Simulation summary

When Ti4FeRh [P4/mmm] is calculated with PET-OMat-S (machine-learned potential), the stiffness matrix element C44 is 64.53 GPa, the Poisson's ratio (Voigt–Reuss–Hill average) is 0.308, the longitudinal wave velocity of the polycrystalline aggregate is 6.055 km/s, the transverse acoustic velocity vT in polycrystalline form is 3.192 km/s and the elastic Debye temperature θD is 432.8 K.

When a neutral Te interstitial in Mo3S3Se2Te [P3m1] (36-atom cell) is calculated with rVV10 (remark: doubtful), the net magnetic moment of the simulation cell (spin only) is 0.124 μ_B and the largest local magnetic moment (spin contribution) is 0.036 μ_B.

When the Sb_Al defect (next to 8 Al and 4 Ti) in HfGa2-type TiAl₂ (1 out of 16) is calculated with r2SCAN, the DOS within ~0.4 eV of EF is 0.478 states/eV per atom.

We ran HISS on the strontium manganese iron oxide Sr₃Mn₂FeO₉ [P3m1] and found that its largest local magnetic moment (spin contribution) is 3.711 μ_B.

When the (001) surface of Ni8Ga2Sb [C2/m] (16.4 Å film) is calculated with HSE06, the E_vac − EF is 4.42 eV.

We ran rev-vdW-DF2 on the V_I× defect (site 1 of 3) in Y₂H₂BrI₃ [P3m1] (32-atom supercell, elemental reference states) and found that its formation enthalpy is 3.41 eV.

When the V_Al× defect (site 3 of 5) in intermetallic La₂AgAl₇ [P4̄m2] (40-atom supercell, elemental reference states) is calculated with HSE06 (remark: doubtful: it includes the strain energy of another functional's geometry), the formation enthalpy is 0.78 eV.

When an intermetallic LaSc₂Ga₄(010) slab [Immm] (d_slab = 8.3 Å) is calculated with PBEsol, the γ_surf is 1.41 J/m2.

We ran HSE06 on an intermetallic Mg₃Y₃Rh₂Zn(101̄0) slab [P6̄2m] (d_slab = 19.2 Å) (remark: doubtful: it includes the strain energy of another functional's geometry) and found that its γ_surf is 1.13 J/m2.

When S substituting for As (site 3 of 3) in Al6P2As3Sb [P3m1] (1 in 9) is calculated with r2SCAN+D3(BJ)-ATM, the calculated E_gap (HOMO-LUMO) is 0.000 eV.

When the Vac_Ti× defect (site 1 of 2) in zirconium titanium vanadium nitride ZrTi₂VN₄ [F222] (32-site supercell) is calculated with PBEsol, the DOS within ~0.4 eV of EF is 0.423 states/eV per atom, the net magnetic moment of the simulation cell (spin only) is 0.000 μ_B and the largest local magnetic moment (spin contribution) is 0.000 μ_B.

When In3AlN3P [Cm] is calculated with HSEsol, the calculated energy gap is 0.97 eV.